Calculated properties

Ba$_2$MgInGe$_2$ (#25), Mn$_{\mathrm{Mg}}$ center, 1-in-4 replacement by PBE (remark: doubtful: it includes the strain energy of another functional's geometry) -> substitutional energy 0.62 eV
ordered Sn$_{0.25}$Si$_{0.75}$C (#156), (11$\bar{2}$0) slab, slab thickness = 6.4 Å by PBEsol -> valence band maximum below the vacuum level 5.28 eV
vacancy-ordered double perovskite Cs2PbCl6 (Fm-3m), Sb substituting for Pb, 1 in 4 by PBE (remark: doubtful) -> average bond length at the dopant site (6 nearest neighbors) 2.508 angstrom
ordered In$_{0.75}$Ga$_{0.25}$N (#8), (010) slab, slab thickness = 8.6 Å by HSEsol -> CBM depth below vacuum 4.64 eV
GaP (P3m1), Mg substituting for Ga, 1 in 18 by LDA (remark: doubtful: it includes the strain energy of another functional's geometry) -> substitutional energy 0.58 eV
CoPtSi2 (Pmc21), Mn substituting for Co, 1 in 8 by r²SCAN (remark: doubtful: it includes the strain energy of another functional's geometry) -> substitutional energy 0.66 eV
ordered Al$_{0.25}$Ga$_{0.75}$As (#115) by LDA -> V/N 22.2 Å3/atom
M'-type LuTaO$_4$, (010) slab, slab thickness = 5.4 Å by PBEsol -> valence band maximum below the vacuum level 7.77 eV
HfZr$_2$Ti$_2$N$_5$ (#139), (110) slab, slab thickness = 6.7 Å by PBE -> vacuum work function 2.46 eV
normal spinel Zn$_2$SnO$_4$, N$_{\mathrm{O}}$ center, 6.25% N doping by BLYP+D3 -> calculated energy gap between occupied and unoccupied states 0.000 eV
TiO$_2$-B, (001) slab, slab thickness = 12.4 Å by Buckingham (force field) -> specific surface energy 1.04 J/m^2; vs experimental value: TiO2 (rutile, P42/mnm): mean surface energy = 2.2 J/m² (calorimetry)
In4P2AsSb (P-42m) by PBEsol -> calculated energy gap between occupied and unoccupied states 0.000 eV